- La2SiO5(010) contacted by Ta2GaC(0001): r2SCAN+rVV10 with HSE06 band edges (remark: this method failed a lab check: a barrier's change between two metals on one substrate) Schottky barrier height for electrons 2.03 eV, Schottky barrier height for holes 4.21 eV
- film of PbI2(0001) on rhombohedral Al2O3(01-12), fit 2: r2SCAN+rVV10 work per unit area to separate the interface into two free surfaces 0.265 J/m^2, minimum interfacial distance 3.24 Å, interface dipole -0.129 eV
- junction between GeSn (Sn content 12.5%) and SiSn (Sn content 9.375%), strained to Ge0.9375Sn0.0625 (001): HSE06+SOC valence-band edge of Ge0.875Sn0.125 above that of Si0.90625Sn0.09375 0.547 eV, calculated energy gap of Si0.90625Sn0.09375 0.405 eV
- I4/mcm Fe2B(101) on R-3m MgCN2(01-12): r2SCAN+rVV10 with HSE06 band edges (remark: this method failed a lab check: a barrier's change between two metals on one substrate) Schottky barrier height for electrons 1.87 eV, Schottky barrier height for holes 3.15 eV
- VNi9Al2 [P4/mmm]: DFT-r2SCAN (remark: the magnetic order is undecided) magnetic moment per atom 0.07 μB/atom
- film of Au(100) on Ba2PbO4(001): r2SCAN+rVV10 (remark: this method failed a lab check: work of separation) work per unit area to separate the interface into two free surfaces 0.833 J/m^2
- WSc2O6 [P321]: DFT-r2SCAN V/N 11.7 A^3/atom
- Cmcm SnSe(010) on P-6m2 InSe(0001): r2SCAN+rVV10 work per unit area to separate the interface into two free surfaces 0.308 J/m^2, minimum interfacial distance 3.39 Å, interface dipole -0.118 eV
- ilmenite-type CaSnO3(0001)/Li2Te(111) heterojunction: r2SCAN+rVV10 with HSE06 band edges valence-band edge of CaSnO3 above that of Li2Te -2.75 eV, conduction-band edge of CaSnO3 above that of Li2Te -0.866 eV
- Cu3TaTe4(100)/Cu2HgSiTe4(001) heterojunction: r2SCAN+rVV10 with HSE06 band edges valence-band edge of Cu3TaTe4 above that of Cu2HgSiTe4 -0.445 eV, conduction-band edge of Cu3TaTe4 above that of Cu2HgSiTe4 0.494 eV
- LiNbO2(0001) contacted by Au(111): r2SCAN+rVV10 with HSE06 band edges (remark: this method failed a lab check: a barrier's change between two metals on one substrate) Schottky barrier height for electrons 2.18 eV, Schottky barrier height for holes 0.183 eV
- Aea2 Si2CN4(100) on P-3m1 CaMg2Bi2(0001): r2SCAN+rVV10 work per unit area to separate the interface into two free surfaces 1.12 J/m^2, minimum interfacial distance 1.98 Å, interface dipole 1.27 eV